Simulation summary

gas-phase oxidative addition CuCp + Si2H6 → Cu(SiH3)2Cp by ωB97M-V//ωB97X-D3(BJ) (remark: this method missed its lab check on transition metals' reaction enthalpies; the bond is only partly broken in the product) → reaction free energy ΔG at 300 °C and 1 bar -23.3 kJ/mol, reaction free energy ΔG at 400 °C and 1 bar -7.9 kJ/mol